r²SCAN+rVV10 gives the reaction O-H* + SiPh(OMe)3 → O-Si(OMe)3* + C6H6 (first ligand exchange) on amorphous SiO₂ surface bearing 4.1 OH groups per nm² (1.45 nm² cell) (remark: one patch of a glass that a learned potential made) a Bader charge of the reacting O atom at the transition state of -1.56 e, a Bader charge of the reacting H atom at the transition state of 0.25 e, a Bader charge of the reacting Si atom at the transition state of 3.22 e and a Bader charge of the reacting C atom at the transition state of -0.59 e.

HSE06 gives a complex of substitutional Sc on the Ga site and a Ga monovacancy in GaN (in the lowest form on its migration path) (remark: a rival form or path lies close; not checked against measurements) a relaxation volume (charge -3, Fermi level at the valence band top) of 9.9 Å³ and a relaxation volume (charge -3, Fermi level at the conduction band bottom) of -8.4 Å³.

LDA gives a perovskite cell of 4 SrTiO₃ units with 1 of its titanium atoms replaced by hafnium ((111) film clamped to the lattice of SrRuO3, space group P1, pseudocubic axes a ≤ b ≤ c) (remark: not checked against measurements; for one orientation of the dopants; omits the quantum motion that keeps real SrTiO3 non-polar; includes local shifts around the defects) a mean polar displacement of Ti along a of 0.005 Å, a mean polar displacement of Ti along b of 0.012 Å and a mean polar displacement of Ti along c of 0.056 Å.

PBEsol on HSE06 geometries predicts that a complex of a H interstitial defect and an O self-interstitial in InGaZnO₄ (P2/m, no. 10) (Ga and Zn ordered in rows, charge 0, spin 1/2, about C1 symmetry, nucleus: In with 6 O at 2.16 to 2.24 Å, 5.07 Å from the atom with the most spin) (remark: this charge is never the stable one; the isotropic part lacks core polarization) has an isotropic ¹¹⁵In hyperfine coupling a of -6.42 MHz and an axial ¹¹⁵In hyperfine coupling b (A∥ = a + 2b) of -0.15 MHz.

RPA@PBEsol//r²SCAN+rVV10 predicts that NH₃ on the bare iridium (111) surface (coverage 0.98 per nm², intact) (remark: this method missed its lab check) has an adsorption energy (negative if bound) of -1.17 eV.

rev-vdW-DF2//r²SCAN+rVV10 gives the reaction [C4H9S]* + Mo(PhEt)2 → [C4H9S]Mo(PhEt)* + PhEt (Mo(PhEt)2 = bis(ethylbenzene)molybdenum) at a full inhibitor layer of butanethiol (bound by BuSH → C4H9S* + ½ H2; 5.9 per nm²), less one molecule per cell, on clean (110) facet of Mo (1.54 nm² cell) (remark: not checked against measurements; a structure isn't fully relaxed; from a constrained structure, not a true saddle; its electronic state is in doubt) a transition-state energy (relative to the separated reactants) of 5.16 eV.

PBEsol + Boltzmann transport with a constant relaxation time predicts that SrMgIn₃ (I4̄m2, no. 119) (r2SCAN structure) (remark: the same calculation in r2SCAN missed its lab check on Hall coefficients for a constant mean free path; so anisotropic that a polycrystal's value can lie far from the mean) has an ordinary weak-field Hall coefficient at 295 K (negative if electron-like) (field along a) of 1.54 ×10⁻¹⁰ m³/C, an ordinary weak-field Hall coefficient at 295 K (negative if electron-like) (field along c) of -1.24 ×10⁻¹⁰ m³/C and an ordinary weak-field Hall coefficient at 295 K (negative if electron-like) (averaged over directions) of 0.616 ×10⁻¹⁰ m³/C.

r²SCAN+rVV10//rev-vdW-DF2 gives the Si-terminated (210) surface of HfSi (indexed with b < c < a) with a layer of adsorbed O atoms (1.07 nm² cell) (remark: not checked against measurements) a mean formation energy per adsorbate (13.1 per nm², against O2(g)) of -4.15 eV and a mean formation energy per adsorbate (15.0 per nm², against O2(g)) of -4.12 eV.

r²SCAN+rVV10 predicts that an unsupported 8-cation-layer (011) slab cleaved from ferroelectric o-ZrO₂ (Pca21) (polar axis c, 1×2 cell, with 3 × (OH⁻ added on the positive face and H⁺ added on the negative face) per 76 Å² cell) (remark: not checked against measurements) has an energy of the crystal that it was cut from relative to the bulk monoclinic (P21/c) phase of 34.8 meV per cation.

r²SCAN-D4//PBE0-D3(BJ) predicts that the gas-phase reaction SbCl2(NHtBu) → SbCl2 + NHtBu (remark: not checked against measurements) has a bond dissociation enthalpy at 298 K of 245.6 kJ/mol.

a collision-limit estimate on r²SCAN-D4//PBE0-D3(BJ) predicts that the gas-phase reaction Hf(OMe)4(OMe2) → Hf(OMe)4 + Me2O (remark: not checked against measurements) has a log10 of an upper bound on the high-pressure rate constant in s⁻¹ (200 °C) of 12.3.

HSE06-D3//r²SCAN+rVV10 gives Mo(NtBu)2(NMe2)2 adsorbed on hydroxylated monoclinic HfO2(-111), with 2.3 terminal OH and 2.3 bridging OH per nm² (coverage 0.57 per nm², intact) (remark: not checked against measurements) an adsorption energy (negative if bound) of -2.13 eV.

r²SCAN predicts that layered hexagonal phase of ZnO containing lithium at 8.33% and gallium at 8.33% of the cation sites, constrained to stay flat (stress-free, one quasi-random Zn40Li4Ga4O48 cell) (remark: not checked against measurements) has an energy relative to the wurtzite phase of 81.7 meV per formula unit.

r²SCAN+rVV10 gives the reaction GaCl3(g) → GaCl2* + Cl* (dissociative adsorption; GaCl2 goes to the Ge atom and Cl to the Si atom) at neighbouring atoms of two dimers in one row (bare Si and bare Ge) on Si(001)-(2×1) with all other surface sites capped by H (2.36 nm² cell) (remark: this method missed its lab check on barriers; a lower path may exist; no saddle was found) an activation barrier (from the start of the path) of 0.00 eV.

PBEsol + defect scattering theory gives off-center substitutional F at the Al site in Al₃Zr (I4/mmm, no. 139) (the 4e Al site, D023 structure) (remark: not checked against measurements) a residual resistivity in the dilute limit (averaged over directions) of 32.6 μΩ cm per at.%.

rev-vdW-DF2 predicts that Pt(111) with adsorbed CH₂CHI has a shortest bond from adsorbate C to surface Pt of 2.01 Å, a shortest bond from adsorbate I to surface Pt of 2.69 Å, a C-H bond length within the adsorbate of 1.10 Å, a C-C bond length within the adsorbate of 1.49 Å and a C-I bond length within the adsorbate of 2.32 Å.

PBE0-D3(BJ)//ωB97X-D3(BJ) predicts that gaseous MoOCl(NEtMe) (name: chloro(ethylmethylamido)oxomolybdenum) (remark: the singlet is spin-contaminated, so the true gap may differ much; a ground state's spin is unsure) has an electronic energy of the singlet relative to the triplet of 0.15 eV.

ωB97M-V//ωB97X-D3(BJ) gives the product complex (PC) for the ligand exchange NbF₅(g) + Al(CH₃)₃(g) → Nb(CH₃)F₄(g) + Al(CH₃)₂F(g) (singlet) (remark: not checked against measurements) an enthalpy at 298 K relative to the separated reactants of -168.3 kJ/mol.

r²SCAN+rVV10 predicts that the reaction AsH3(g) → AsH2* + H* (dissociative adsorption; AsH2 goes to the Ge atom and H to the Sn atom) at neighbouring atoms of two dimers in one row (bare Ge and bare Sn) on clean Ge(001)-(2×1) surface (2.56 nm² cell) has a zero-point correction to the transition-state energy (relative to the separated reactants) of -0.05 eV and a zero-point correction to the reaction energy (from the separated reactants to the product) of 0.01 eV.

PBEsol ΔSCF on r²SCAN+rVV10 geometries gives a surface Rh atom (bonded to 9 Rh, and to N of the adsorbate; 0.1 Å above the adsorbate-free surface's top heavy atom) beside intact adsorbed pyridine on uncovered (111) face of rhodium (coverage 1.01 per nm²) (remark: its lab check passed, but had no case like this) a core-level Rh 3d5/2 binding energy (from the Fermi level, calibrated to one measured line) of 306.98 eV and a core-level Rh 3d5/2 binding-energy shift (relative to the substrate's own line) of -0.24 eV.

rev-vdW-DF2//r²SCAN+rVV10 predicts that the reaction RuCp2 → Ru(C5H5)* + C5H5* (dissociative adsorption) on unpassivated Ru(0001) surface (1.01 nm² cell) (remark: not checked against measurements) has a reaction energy (from the separated reactants to the product) of -2.98 eV and a reaction energy (from the separated reactants to the product, at the best site found) of -3.22 eV.

PBEsol + Boltzmann transport with a constant mean free path gives HfMoP (P6̄2m, no. 189) (r2SCAN structure) (remark: not checked against measurements) a transverse orbital magnetoresistance Δρ/ρ (averaged over three axes, with field times mean free path at 100 T nm) of 3.5 %, a transverse orbital magnetoresistance Δρ/ρ (averaged over three axes, with field times mean free path at 1000 T nm) of 74 %, a longitudinal orbital magnetoresistance Δρ/ρ (averaged over three axes, with field times mean free path at 100 T nm) of 1.9 % and a longitudinal orbital magnetoresistance Δρ/ρ (averaged over three axes, with field times mean free path at 1000 T nm) of 33 %.

ωB97M-V/SMD//B3LYP-D4 gives the first transition state in the aqueous cleavage of the Ge-O bond of Ge(OH)3-OSiH3 (a cluster model of SiGe's oxide) by HO2⁻ (keeping its O-O bond) (3 further explicit waters, etchant at 1 mol/L, associative path; at this point: Ge-O forms) a Ge-O Wiberg bond order (bond to the leaving group) of 0.69, an intrinsic atomic orbital charge on the central Ge of 1.74 e, an intrinsic atomic orbital charge on the leaving O of -1.00 e and a Ge-O Wiberg bond order (forming bond) of 0.09.

r²SCAN on HSE06 geometries predicts that substitutional Fe on the Ti site in rutile TiO₂ (charge +2, spin 2, about Cs symmetry, nucleus: O with 1 Fe at 1.85 Å and 2 Ti at 1.97 to 1.99 Å, 1.85 Å from the atom with the most spin) has a quadrupole coupling eQVzz/h of ¹⁷O of -5.54 MHz and a net spin on the atom (in its Voronoi cell) of 0.019 electrons.